{"compound": "BaLaSi4N7", "space_group": "P63mc, hexagonal", "system": "T = 300 K", "method": "r2SCAN meta-GGA", "median free path (heat carriers) [nm]": 41, "median speed (heat carriers) [km/s]": 3.4, "median lifetime (heat carriers) [ps]": 10}
{"compound": "AgHg2AlSe4", "space_group": "I-42m, tetragonal", "system": "electrons", "method": "HSE06 + SOC", "Seebeck coefficient at 600 K (doping 1e+18 per cm³) [μV/K]": -288, "Seebeck coefficient at 600 K (doping 1e+19 per cm³) [μV/K]": -122}
{"compound": "NaCe3GeS7", "space_group": "P63, hexagonal", "system": "T = 600 K", "method": "r2SCAN meta-GGA", "median free path (heat carriers) [nm]": 20, "median speed (heat carriers) [km/s]": 2.6, "median lifetime (heat carriers) [ps]": 6.0}
{"compound": "TaNiGa", "space_group": "F-43m, cubic", "method": "r2SCAN meta-GGA", "electron Frohlich coupling": 0.115, "electron polaron binding [meV]": 4.2, "electron polaron mass [m_e]": 0.43, "hole Frohlich coupling": 0.091, "hole polaron binding [meV]": 3.3, "hole polaron mass [m_e]": 0.30}